{"compound": "SrLaFeRuO₆", "space_group": "Pc", "method": "HSE06 hybrid DFT", "calculated direct band gap [eV]": 1.77}
{"compound": "Cs₂AcNpSe₄", "space_group": "P2/m", "method": "r2SCAN+rVV10", "N_v at 300 K [cm^-3]": 3e+19, "energy separation to the next valence band of the same spin [eV]": 0.17, "separation of the valence-band edges of the two spin channels [eV]": 1.61}